DFT results

With DFT (PBE), we obtain for MnCoPdPt (space group Pmm2) (remark: not the ground state) an average volume per atom of 14.1 Å3/atom.
With DFT (PBE), we obtain for a nanosheet of ordered W0.5Mo0.5Te2 (biaxial in-plane strain ε = +1.6%) a harmonic mean of the directional hole effective masses of 0.493 mₑ, an E_strain of 5.847 meV per atom and a mean normal membrane stress (tension positive) of 1.556 N/m.
With PET-OMat-S+D3(BJ) (machine-learned potential), we obtain for Hf3ZrSe8 (space group C2/m) (+1% biaxial strain in the (100) plane) an E_strain of 2.074 meV per atom and a mean biaxial stress (tension positive) of 1.349 GPa.
As measured, WSi2 (hexagonal, P6222) has a band gap of 0.4 eV (film, from temperature dependence of resistivity, resistivity versus temperature). With DFT (PBEsol), we obtain for hexagonal WSi2 (-2% biaxial strain parallel to (11-20)) a calculated band gap Eg of 0.00 eV.
Calculations on orthorhombic Cd3PbS4 (space group Amm2) with AM05 yield a ΔHf of -0.50 eV atom⁻¹.
Calculations on orthorhombic WCoSi (space group Amm2) (+1.6% strain along [010], no Poisson relaxation) with PET-OMAD-S (machine-learned potential) yield an E_strain of 3.908 meV per atom and a uniaxial stress (tension positive) of 6.314 GPa.
Calculations on hexagonal MnFe2Co (space group P-6m2) with DFT (PBE) (remark: doubtful) yield a DOS near EF (about ±0.2 eV) of 1.155 states/eV per atom, a Fermi-surface average of vF of 3.040 10⁵ m/s, a near-EF spin polarization of -13.67 %, a maximum site-projected spin moment of 1.332 μB, a Drude plasma energy ħω_p averaged over directions of 5.574 eV and an intraband plasma frequency ωp (E ∥ ab) of 5.753 eV.
Calculations on rhombohedral ordered Ta0.5Nb0.5W2.5Mo0.5 (space group R3m) with SevenNet-l3i5 (machine-learned potential) yield a frequency of the lowest Γ-point optical mode (negative values denote imaginary frequencies) of 88.97 cm-1.